According to GGA-PBEsol, Hf2TiRh (space group P4/mmm) (on the lattice of Hf2MnRh) has a D(E) averaged from about 0.2 eV below to about 0.2 eV above EF of 1.173 states/eV per atom and a Fermi velocity averaged over the Fermi surface of 3.119 10⁵ m/s. According to DFT-LDA, In2CoSc3 (space group P4/mmm) ((110) plane strained biaxially by -2.4%) (remark: doubtful) has a D(E) averaged from about 0.2 eV below to about 0.2 eV above EF of 0.714 states/eV per atom. At the HSE level, AuInBa2As2 (space group P-6m2) (in the Ba2AgAuAs2 lattice) shows a D(E) averaged from about 0.2 eV below to about 0.2 eV above EF of 0.462 states/eV per atom. At the HSE level, NiCaCN (space group P4/nmm) shows a D(E) averaged from about 0.2 eV below to about 0.2 eV above EF of 0.214 states/eV per atom. According to GGA-PBEsol, InB3N3As (space group R3m) has a D(E) averaged from about 0.2 eV below to about 0.2 eV above EF of 0.113 states/eV per atom. At the GGA-PBEsol level, InBPAs (space group Pmm2) shows a D(E) averaged from about 0.2 eV below to about 0.2 eV above EF of 0.235 states/eV per atom. According to rSCAN, Ta2Ti2GeSi (space group P4mm) (on the lattice of Zr2Ti2GeSi) has a D(E) averaged from about 0.2 eV below to about 0.2 eV above EF of 0.734 states/eV per atom. According to r²SCAN, AlCu4Mg (space group F-43m) (in the MgCu4In lattice) has a D(E) averaged from about 0.2 eV below to about 0.2 eV above EF of 0.461 states/eV per atom.